With GGA-PBEsol, we obtain for RhIrMnV (Pmmm) (remark: doubtful) a θ_D from elastic constants of 484.2 K.
With rev-vdW-DF2, we obtain for GaRhLi₂ (F4̄3m) ((001)-plane biaxial strain: +2.4%, cell clamped out of plane) a density of states within about 0.2 eV of the Fermi energy of 0.350 states/eV per atom, an average Fermi velocity of 7.353 10⁵ m/s, an E(ε) − E(0) of 8.446 meV atom⁻¹ and an average of the two in-plane principal stresses (tension taken as positive) of 3.896 GPa.
With GGA-PBEsol, we obtain for Co₂Pt₅Zr (I4/mmm) a volume of 14.5 Å^3/atom.
With r²SCAN, we obtain for Pt8Cu3AgGa4 (Immm) (at 5 GPa) a density of states within about 0.4 eV of the Fermi energy of 0.243 states/eV per atom.
Calculations on GaIn₅N₂As₄ (Cm) with HSE06 yield a calculated band gap E_g of 0.00 eV.
Calculations on Fe₄Hf₅Ge (P4/mmm) with GGA-PBEsol yield a density of states within about 0.2 eV of the Fermi energy of 0.471 states/eV per atom.
Calculations on AgMg₂H₅ (Cmcm) with PBE0-1/3 yield a calculated band gap E_g of 3.31 eV.
With AM05, we obtain for FeTe (P63/mmc) a net magnetic moment μ of 0.70 μB/atom.
With SOGGA, we obtain for In4AlN4Sb (R3m) (+1% biaxial strain in the (0001) plane) a density of states within about 0.2 eV of the Fermi energy of 0.153 states/eV per atom.
With PBE0, we obtain for MnCu₂SiSSe₃ (Cm) (in the Cu₂CdSiSSe₃ lattice) a net magnetic moment μ of 0.62 μB/atom.
With LAK, we obtain for Ge₄Si₃C (R3m) (biaxially strained by +3% in the (112̄0) plane) a density of states within about 0.2 eV of the Fermi energy of 0.050 states/eV per atom.
With HSE06, we obtain for PbSnMgTe3 (C2/c) (C2 order with 71% unlike pairs) (remark: doubtful: a label or description may not fit the structure that was computed) a median ħω of optical transitions of 2.711 eV and an energy difference ΔE with respect to the Imm2 ordered configuration of -1.751 meV atom⁻¹.